First-principles data

* the gas-phase reaction SnHBr3 → SnHBr2 + Br: PBE0-D3(BJ) interatomic distance from tin to the bromine atom of the leaving ligand in the reactant 2.454 Å, total Wiberg-Mayer bond index to the leaving ligand 0.89, relaxed force constant of the bond that breaks 199 N/m, Bader fragment charge of the leaving ligand before dissociation -0.47 e, electronic bond dissociation energy without fragment relaxation 325 kJ/mol